Simulation summary

Q: What does PBEsol on r²SCAN+rVV10 geometries give for a (110) superlattice of perovskite SrTiO3 and BaZrO3 (3 and 1 cation planes in turn, stress-free, space group Pmc21, pseudocubic axes a ≤ b) (remark: not checked against measurements)?
A: The mean Born effective charge of Ti along a is 6.72 e, the mean Born effective charge of Ti along b is 6.72 e, the mean Born effective charge of Ti along c is 5.57 e, the mean Born effective charge of Zr along a is 6.73 e, the mean Born effective charge of Zr along b is 6.73 e and the mean Born effective charge of Zr along c is 6.14 e.

Q: What does HISS give for oxygen vacancy near the a-SiO2/a-InGaZnO4 interface (model 2) (within non-crystalline SiO2, 1.8 Å from interface no. 2) (remark: one site in one model; the same calculation in HSE06 missed its lab check)?
A: The transition level above valence band of amorphous InGaZnO4 (+2/0) is 3.42 eV.

Task: estimate the PBE0-D3(BJ)//ωB97X-D3(BJ) result for the gas-phase reaction Ru(C2H5)Cp(CO) + SiF(OH)(OSiH3)2 → RuH(OSiF(OSiH3)2)(C2H5)Cp(CO) (second reactant: a molecular model of a silanol beside a fluoride; surface modeled: silica) (remark: not checked against measurements).
Answer: activation enthalpy at 298 K (from separated reactants, singlet path) 61.9 kJ/mol

Q: What does r²SCAN on HSE06 geometries give for Si_{i} in alpha-quartz O2Si (No. 154) (charge +1, spin 1/2, about C1 symmetry, nucleus: O with 2 Si at 1.59 to 1.60 Å, part of the defect, 3.18 Å from the atom with the most spin) (remark: the state is in doubt; in a test radical the isotropic part was over 25% off the all-electron value)?
A: The isotropic ¹⁷O hyperfine coupling a is -6.55 MHz and the axial ¹⁷O hyperfine coupling b (A∥ = a + 2b) is -2.73 MHz.